First-principles data

TiSi₂ (Cmcm), In diffusion by exchange with a vacancy, on the Si site, paired with a V_Si, axes a < c < b
functional: PBEsol on r2SCAN geometries
remark: the same calculation in r2SCAN missed its lab check
activation energy of diffusion at a fixed vacancy concentration: 0.51 eV

NiSi2 (Fm-3m), Co migration by the vacancy mechanism, on Ni's site, paired with a vacancy of Ni
functional: PBEsol on r2SCAN geometries
remark: the same calculation in r2SCAN missed its lab check; an upper bound
activation energy of diffusion at a fixed vacancy concentration: 3.80 eV

Ni₃Si (Pm3̄m), Pd diffusion by exchange with a vacancy, on the Ni sublattice, in a pair with one Ni vacancy
functional: RPBE on r2SCAN geometries
remark: the same calculation in r2SCAN missed its lab check; an upper bound
activation energy of diffusion at a fixed vacancy concentration: 0.87 eV

OsAl (Pm3̄m), Mo diffusion by exchange with a vacancy, Mo substituting for Os together with an Os vacancy as the initial state, whose lowest-energy solute-vacancy complex places Mo on an Al site
functional: optB86b-vdW on r2SCAN geometries
remark: the same calculation in r2SCAN missed its lab check; an upper bound
activation energy of diffusion at a fixed vacancy concentration: 2.59 eV

RuAl (Pm3̄m), Rh diffusion by exchange with a vacancy, on the Ru sublattice, in a pair with one Ru vacancy
functional: PBEsol on r2SCAN geometries
remark: the same calculation in r2SCAN missed its lab check
activation energy of diffusion at a fixed vacancy concentration: 2.31 eV

Ti2CN (I41/amd), Cr migration by the vacancy mechanism, an ordered alloy, on Ti's site, paired with a vacancy of Ti
functional: RPBE on r2SCAN geometries
remark: the same calculation in r2SCAN missed its lab check
activation energy of diffusion at a fixed vacancy concentration: 3.72 eV

IrAl (Pm-3m), Ta migration by the vacancy mechanism, on Al's site, paired with a vacancy of Al
functional: RPBE on r2SCAN geometries
remark: the same calculation in r2SCAN missed its lab check; may not be converged with the cell's size
activation energy of diffusion at a fixed vacancy concentration: 3.30 eV

HfB₂ (P6/mmm), Ti diffusion by exchange with a vacancy, on the Hf sublattice, in a pair with one Hf vacancy
functional: PBEsol on r2SCAN geometries
remark: the same calculation in r2SCAN missed its lab check; may not be converged with the cell's size
activation energy of diffusion at a fixed vacancy concentration: 6.41 eV

Ru₂Al₃ (I4/mmm), Sb diffusion by exchange with a vacancy, on the Al sublattice, in a pair with one Al vacancy
functional: PBEsol on r2SCAN geometries
remark: the same calculation in r2SCAN missed its lab check; an upper bound
activation energy of diffusion at a fixed vacancy concentration: 0.95 eV

ScAl (Pm3̄m), Re diffusion by exchange with a vacancy, on the Al sublattice, in a pair with one Al vacancy
functional: optB86b-vdW on r2SCAN geometries
remark: the same calculation in r2SCAN missed its lab check
activation energy of diffusion at a fixed vacancy concentration: 2.93 eV

NiAl (Pm-3m), La migration by the vacancy mechanism, on Al's site, paired with a vacancy of Al
functional: PBEsol on r2SCAN geometries
remark: the same calculation in r2SCAN missed its lab check
activation energy of diffusion at a fixed vacancy concentration: 1.26 eV

MoP (P-6m2), Fe migration by the vacancy mechanism, on Mo's site, paired with a vacancy of Mo
functional: r²SCAN
remark: this method missed its lab check
activation energy of diffusion at a fixed vacancy concentration: 3.75 eV

V₂N (P3̄1m), Ta diffusion by exchange with a vacancy, on the V sublattice, in a pair with one V vacancy
functional: RPBE on r2SCAN geometries
remark: the same calculation in r2SCAN missed its lab check
activation energy of diffusion at a fixed vacancy concentration: 2.48 eV

RuSi (Pm3̄m), Re diffusion by exchange with a vacancy, on the Si sublattice, in a pair with one Si vacancy
functional: optB86b-vdW on r2SCAN geometries
remark: the same calculation in r2SCAN missed its lab check; may not be converged with the cell's size
activation energy of diffusion at a fixed vacancy concentration: 1.56 eV

Mo₃Si (Pm3̄n), La diffusion by exchange with a vacancy, on the Mo sublattice, in a pair with one Mo vacancy
functional: optB86b-vdW on r2SCAN geometries
remark: the same calculation in r2SCAN missed its lab check
activation energy of diffusion at a fixed vacancy concentration: 1.75 eV

AuAl₂ (Fm3̄m), Si diffusion by exchange with a vacancy, on the Al sublattice, in a pair with one Al vacancy
functional: PBEsol on r2SCAN geometries
remark: the same calculation in r2SCAN missed its lab check
activation energy of diffusion at a fixed vacancy concentration: 0.97 eV

NbSi₂ (P6₂22), Pt diffusion by exchange with a vacancy, on the Si sublattice, in a pair with one Si vacancy
functional: RPBE on r2SCAN geometries
remark: the same calculation in r2SCAN missed its lab check
activation energy of diffusion at a fixed vacancy concentration: 0.53 eV

IrSi (Pnma), Cu migration by the vacancy mechanism, on Si's site, paired with a vacancy of Si, axes b < a < c
functional: r²SCAN
remark: this method missed its lab check
activation energy of diffusion at a fixed vacancy concentration: 0.44 eV

MoSi₂ (I4/mmm), Y diffusion by exchange with a vacancy, on the Mo sublattice, in a pair with one Mo vacancy
functional: optB86b-vdW on r2SCAN geometries
remark: the same calculation in r2SCAN missed its lab check; may not be converged with the cell's size; an upper bound
activation energy of diffusion at a fixed vacancy concentration: 5.12 eV

ZrN (Fm3̄m), La diffusion by exchange with a vacancy, on the Zr sublattice, in a pair with one Zr vacancy
functional: optB86b-vdW on r2SCAN geometries
remark: the same calculation in r2SCAN missed its lab check
activation energy of diffusion at a fixed vacancy concentration: 4.20 eV

Ti₅Si₃ (P6₃/mcm), Y diffusion by exchange with a vacancy, on the Ti sublattice, in a pair with one Ti vacancy
functional: RPBE on r2SCAN geometries
remark: the same calculation in r2SCAN missed its lab check; an upper bound
activation energy of diffusion at a fixed vacancy concentration: 2.58 eV

ZrB₂ (P6/mmm), Y diffusion by exchange with a vacancy, on the Zr sublattice, in a pair with one Zr vacancy
functional: PBEsol on r2SCAN geometries
remark: the same calculation in r2SCAN missed its lab check; may not be converged with the cell's size
activation energy of diffusion at a fixed vacancy concentration: 6.26 eV

MoN (Pnma), Li diffusion by exchange with a vacancy, Mo-site substitution plus Mo vacancy, b < c < a cell convention
functional: PBEsol on r2SCAN geometries
remark: the same calculation in r2SCAN missed its lab check; the perfect host can distort, which makes this less sure; a structure wasn't relaxed in its final electronic state
activation energy of diffusion at a fixed vacancy concentration: 2.87 eV

WSi2 (I4/mmm), Ir migration by the vacancy mechanism, starting from Ir on Si's site and a vacancy of Si, whose lowest pair has Ir moved to W's site
functional: PBEsol on r2SCAN geometries
remark: the same calculation in r2SCAN missed its lab check; may not be converged with the cell's size; an upper bound; sensitive to the numerical settings
activation energy of diffusion at a fixed vacancy concentration: 0.33 eV

TiTaN₂ (I4₁/amd), Sb diffusion by exchange with a vacancy, alloy with ordered site occupancy, diffusing atom at a N lattice site, forming a pair with a missing N atom
functional: optB86b-vdW on r2SCAN geometries
remark: the same calculation in r2SCAN missed its lab check
activation energy of diffusion at a fixed vacancy concentration: 1.82 eV

HfC (Fm3̄m), Na diffusion by exchange with a vacancy, on the Hf sublattice, in a pair with one Hf vacancy
functional: optB86b-vdW on r2SCAN geometries
remark: the same calculation in r2SCAN missed its lab check; a lower path may be missing
activation energy of diffusion at a fixed vacancy concentration: 2.70 eV

TiN (Fm-3m), Be migration by the vacancy mechanism, on Ti's site, paired with a vacancy of Ti
functional: optB86b-vdW on r2SCAN geometries
remark: the same calculation in r2SCAN missed its lab check
activation energy of diffusion at a fixed vacancy concentration: 2.96 eV

ZrC (Fm3̄m), Zn diffusion by exchange with a vacancy, on the Zr sublattice, in a pair with one Zr vacancy
functional: RPBE on r2SCAN geometries
remark: the same calculation in r2SCAN missed its lab check; a lower path may be missing
activation energy of diffusion at a fixed vacancy concentration: 1.10 eV

RhAl (Pm3̄m), Pd diffusion by exchange with a vacancy, on the Al sublattice, in a pair with one Al vacancy
functional: r²SCAN
remark: this method missed its lab check; may not be converged with the cell's size; an upper bound
activation energy of diffusion at a fixed vacancy concentration: 3.32 eV